First-principles data

amorphous InGaZnO4 of low density (5.24 g/cm³), Ga atom (bonded to 5 O at 1.85 to 2.05 Å), defect-free, quenched sample 1
functional: LAK on r²SCAN geometries
remark: such values missed their lab check; a learned potential made the glass; the sign means little, as η is near 1
nuclear quadrupole coupling constant C_Q of ⁷¹Ga: 8.4 MHz